Simulation summary

Task: estimate the ωB97M-V//ωB97X-D3(BJ) result for the reaction CpNi(C3H5)(g) + SiH2Cl2(g) → CpNiH(g) + SiHCl2CH2CHCH2(g) (remark: not checked against measurements).
Answer: ΔH_rxn at 298 K 74.1 kJ/mol, reaction free energy ΔG at 100 °C and 1 bar 56.1 kJ/mol, reaction free energy ΔG at 200 °C and 1 bar 51.8 kJ/mol, reaction free energy ΔG at 300 °C and 1 bar 47.5 kJ/mol and reaction free energy ΔG at 400 °C and 1 bar 43.3 kJ/mol

Q: What does rev-vdW-DF2 give for RuH(PF3)3* → Ru(PF3)3* + H* on the Al-terminated RuAl(100) surface?
A: The Ru-H separation at the saddle point for the dissociating bond is 2.02 Å, the rigid-slab imaginary frequency at the first-order saddle point, given as a positive number is 953 cm-1, the q_ads(TS), net Bader charge is -1.87 e and the zero-point energy contribution to the forward activation barrier is -0.09 eV.

Q: What does DFT-HSE06 give for O on N's site in InAl7N8 (space group Cm) (an ordered alloy, on the 4b site with 3 Al + 1 In neighbours at a mean 1.92 Å) (remark: a lower state may be missing; a charge may not be stable; this method missed its lab check on levels)?
A: The emission linewidth at 300 K for hole capture by the 0 charge state is 0.67 eV.

Q: What does RPBE//r2SCAN+rVV10 give for the reaction Sn(hfac)3* + F* → Sn vacancy + SnF(hfac)3(g) at a top Sn atom (originally bonded to 5 O and 1 F) on surface-fluorinated rutile-type SnO2(110) with an areal F density of 9.3 nm⁻² (1.29 nm² cell) (remark: not checked against measurements; a state may be metastable; crowded by its periodic images; sensitive to the slab's thickness)?
A: The energy change on desorption of the etch product is -0.83 eV.